Calculated properties

Crystal	System	Method	Remark	log10(rate on oxidised TiN / rate on SiO$_2$) at 150 °C	log10(rate on oxidised TiN / rate on SiO$_2$) at 250 °C
TiN(111), with a full layer of O in the places of the next N, and H on one O in three versus amorphous SiO2 with 4.1 OH per nm²	initial uptake of HfCl4 after the inhibitor (dimethylamino)trimethylsilane (100 Pa; a full layer wherever it stays), precursor at 10 Pa	transition-state theory on r2SCAN+rVV10 (no better than guessing on published processes)	this method missed its lab check on sticking probabilities; first steps on ideal surfaces, not a film's selectivity; one patch of a glass that a learned potential made; the slab has a lower form; this approach missed its lab check on selectivity; uptake on SiO2 may be too high; uptake on oxidised TiN is rough	13.7	12.0